First-principles data

| compound | system | method | remark | result |
|---|---|---|---|---|
| α-Al2O3(0001) bearing 15.3 bridging OH groups per nm², after uptake of 5.8 HF per nm² | reaction HF(g) → HF(surface, split or whole), 1.37 nm^2 surface supercell | rev-vdW-DF2//r²SCAN+rVV10 | not checked against measurements; a rebuilt layer, which a real surface needn't reach | mean ΔE_rxn from zero up to this coverage -1.23 eV; mean energy change of the reaction on going from 4.4 nm⁻² to this coverage -1.14 eV |
| rearranged form of fluorinated β-Ga2O3(010), with terminal F and bridging F, after replacing 0.7 O per nm² by 2 F each | reaction O(surface) + F2(g) → 2 F(surface) + 1/2 O2(g), 1.37 nm^2 surface supercell | rev-vdW-DF2//r²SCAN+rVV10 | not checked against measurements | mean ΔE_rxn from zero up to this coverage -3.53 eV |
| initially bare Cu(110), after adsorbing 16.7 N per nm² | reaction 1/2 N2(g) → N(surface), 0.72 nm² cell | rev-vdW-DF2//r²SCAN+rVV10 | r2SCAN+rVV10 missed its lab check; a rebuilt layer, which a real surface needn't reach; the slab may be too thin | mean ΔE_rxn from zero up to this coverage 0.90 eV; mean energy change of the reaction on going from 11.2 nm⁻² to this coverage 1.24 eV |
| amine-functionalized monoclinic HfO2(001) with 3.8 NH2/nm² and 3.8 OH/nm², both in bridging sites, after HCl adsorption at 3.8 molecules/nm² | reaction HCl(g) → HCl(surface, split or whole), 1.05 nm^2 surface supercell | RPBE//r²SCAN+rVV10 | not checked against measurements; a rebuilt layer, which a real surface needn't reach; the starting surface has a lower form | mean ΔE_rxn from zero up to this coverage -1.05 eV; mean energy change of the reaction on going from 1.9 nm⁻² to this coverage -0.52 eV |
| clean Al(110) surface after uptake of 6.7 Cl atoms/nm² | reaction HCl(g) → Cl(surface) + 1/2 H2(g), 0.90 nm^2 surface supercell | rev-vdW-DF2//r²SCAN+rVV10 | r2SCAN+rVV10 missed its lab check | mean ΔE_rxn from zero up to this coverage -1.43 eV |
| Cl-substituted bixbyite Y2O3(111) (initially bare, 3.1 O nm⁻² replaced, 2 Cl for each) | reaction O(surface) + 2 HCl(g) → 2 Cl(surface) + H2O(g), 1.94 nm^2 surface supercell | rev-vdW-DF2//r²SCAN+rVV10 | not checked against measurements; a rebuilt layer, which a real surface needn't reach | mean ΔE_rxn from zero up to this coverage -2.91 eV; mean energy change of the reaction on going from 1.5 nm⁻² to this coverage -2.39 eV |
| slab of GaN(0001) passivated with OH on ¾ of its uppermost Ga atoms and H2O on the remaining ¼, after one-for-one replacement of OH by Br to a coverage of 1.0 Br/nm² | reaction OH(surface) + HBr(g) → Br(surface) + H2O(g), 1.05 nm^2 surface supercell | r²SCAN+rVV10 | not checked against measurements; the polar slab has an unscreened field; the starting surface has a lower form | mean ΔE_rxn from zero up to this coverage -0.77 eV |
| Ge(100) slab with H surface coverage of 12.5 atoms per square nanometre, built from the bare p(2×2) surface with buckled dimers | reaction 1/2 H2(g) → H(surface), 1.28 nm^2 surface supercell | HSE06//r²SCAN+rVV10 | r2SCAN+rVV10 missed its lab check on metals; a rebuilt layer, which a real surface needn't reach | mean ΔE_rxn from zero up to this coverage -0.28 eV; mean energy change of the reaction on going from 9.4 nm⁻² to this coverage 0.16 eV |